Simulation summary

## model of the nitrided Si(001)–SiO₂ interface, Si atom (bonded to 4 O at 1.60 to 1.62 Å; 5.7 Å into the amorphous SiO2 from the interface) in a stack
PBEsol ΔSCF on HSE06 geometries results
remark: atoms' shifts narrowly missed their lab check; one small model of the interface; the frozen core made Si's shifts 12% too large in test molecules; includes this model's interface dipole
core-level shift (CLS) of Si 2p from its mean binding energy at interior sites of the silicon layer: 3.83 eV
initial-state contribution to the Si 2p core-level shift relative to the mean line inside the Si: 1.51 eV
electronic relaxation contribution to the Si 2p BE shift from the average over interior atoms of the silicon layer: 2.32 eV